Calculated properties

Nb3Pb on top of diamond(001)
functional: DFT-r2SCAN
specific interfacial energy: 3.63 J m-2

Cu3Au(111) on a baddeleyite-structured HfO2(001) substrate
functional: r2SCAN+rVV10
interfacial spacing d: 1.95 Å

Er on AlSb(001)
functional: DFT-r2SCAN
specific interfacial energy: -1.74 J m-2

I4/m Ga2Te5(100) on P-3m1 Mg3Sb2(10-11)
functional: r2SCAN+rVV10 with HSE06 band edges
Ev(film) - Ev(substrate): -0.52 eV
Ec(film) - Ec(substrate): 0.46 eV

interface of Ge with Al0.1875Ga0.8125As0.875P0.125 grown on Ge(110)
functional: HSE06+SOC
remark: this method failed a lab check: barrier for electrons
Ec(second layer) - Ec(first layer): 0.160 eV

Zr5Si3(10-11)/RbHoSe2(10-14) stack
functional: r2SCAN+rVV10
shortest interfacial contact distance: 2.67 Å
interfacial dipole energy: 0.72 eV

SiB3(110)/LaCuO2(01-12) stack
functional: r2SCAN+rVV10
W_sep: 1.93 J m-2
shortest interfacial contact distance: 1.41 Å
interfacial dipole energy: 1.49 eV

tetragonal YSi2(001)/Cu2GeTe3(010) stack
functional: r2SCAN+rVV10
W_sep: 1.07 J m-2
shortest interfacial contact distance: 2.28 Å
ΔΦ (film relative to the substrate): -0.11 eV

AlP(110)/MgBr2(0001) heterojunction
functional: r2SCAN+rVV10 with HSE06 band edges
Ev(film) - Ev(substrate): 1.70 eV
Ec(film) - Ec(substrate): -1.49 eV

crystalline Hf3ZrN4 on amorphous ZrO2 with 7 O/nm² between them
functional: r2SCAN with HSE06 band edges
remark: a learned potential made the glass; doubtful
EF − Ev at the interface: 3.652 eV

ZnSb2O6(100)/Ge(100) heterojunction
functional: r2SCAN+rVV10 with HSE06 band edges
Ev(film) - Ev(substrate): -2.68 eV
Ec(film) - Ec(substrate): -0.54 eV

Pbcn Mo2C(010) on Pm-3m NdZn(110)
functional: r2SCAN+rVV10
W_sep: 3.56 J m-2
shortest interfacial contact distance: 2.42 Å
ΔΦ (film relative to the substrate): 0.97 eV